DFT results

DFT (PBEsol) predicts that Sn5Si3 (P-4m2) (+1.12% shear strain between [110] and [001]) has an average DOS within approximately ±0.2 eV of the Fermi level of 0.148 states/eV per atom, an E_strain of 0.383 meV/atom and a shear stress of 0.381 GPa. DFT (PBEsol) gives Au2SnBi (No. 187) (P-6m2 order with 50% unlike pairs) a mean atomic volume of 23.9 Å³ per atom. MVS predicts that MgFePd6 (No. 123) (-1% biaxial strain in the (001) plane) has a total magnetic moment per atom of 0.56 μB per atom. v2-sregTM predicts that MnGa2SbO8 (No. 65) has a total magnetic moment per atom of 0.17 μB per atom. r2SCAN+rVV10 gives ZrTi3Ni4In2Sb2 (C2) (remark: doubtful: it includes the strain energy of another functional's geometry) an E_form of -0.59 eV/atom. DFT (PBEsol) predicts that MnSnSb2O8 (No. 65) (remark: not the ground state) has an average DOS within approximately ±0.4 eV of the Fermi level of 0.183 states/eV per atom, a spin polarization around the Fermi energy of 64.77 %, an arithmetic mean of the Voigt and Reuss shear moduli of 69.05 GPa, an isotropic Young's modulus in the Voigt–Reuss–Hill (VRH) scheme of 182.5 GPa, a highest spin magnetic moment among all atomic sites of 3.898 μB and an isotropic Poisson ratio (VRH) of 0.322. PBE0@PBE gives BaSrZr2O6 (Imm2) a calculated smallest direct gap of 6.133 eV. HSE06 hybrid DFT gives TlHBr2 (No. 140) (+1.5% shear strain between [110] and [001]) a calculated smallest direct gap of 3.456 eV, a hole conductivity effective mass (directional harmonic mean) of 0.604 m₀, an E_strain of 0.111 meV/atom and a shear stress of 0.074 GPa. HSE06+D3(BJ) predicts that C17H15NO4 (No. 1) (-1% biaxial strain in the (001) plane) has a calculated band gap of 3.37 eV. AM05 gives CdHg2ZnS4 (No. 156) a hole conductivity effective mass (directional harmonic mean) of 0.157 m₀, an arithmetic mean of the Voigt and Reuss shear moduli of 17.04 GPa, an isotropic Young's modulus in the Voigt–Reuss–Hill (VRH) scheme of 46.80 GPa, a c11 of 80.77 GPa and a c12 of 50.45 GPa. HSE06 hybrid DFT predicts that PtRuNiSi3 (No. 6) has an average DOS within approximately ±0.4 eV of the Fermi level of 0.155 states/eV per atom. DFT (PBEsol) gives Rb2SnBr2I2 (No. 139) (on the lattice of Rb2GeBr2I2) a c13 of 9.28 GPa, a c33 of 37.62 GPa, a c44 of 0.79 GPa and an isotropic Poisson ratio (VRH) of 0.383. r2SCAN meta-GGA gives CrTiCl5 (No. 71) (remark: doubtful) a highest spin magnetic moment among all atomic sites of 3.651 μB. SG4 gives Zr5Si4 (No. 166) (+2.25% biaxial strain in the (0001) plane, other dimensions held) (remark: doubtful) an E_strain of 14.97 meV/atom. r2SCAN meta-GGA predicts that TiCoNiAl (No. 93) has an E_form of -0.47 eV/atom. HSE06 hybrid DFT predicts that Al2SSe2 (No. 109) (at 2 GPa) has an a-axis length of 6.863 Å, a unit-cell edge length c of 10.92 Å, a ρ of 3.151 g/cc, an average nearest-neighbour interatomic distance of 2.273 Å, a minimum first-shell distance around S of 2.197 Å and a longest S–X distance (X = first-shell neighbor) of 2.197 Å.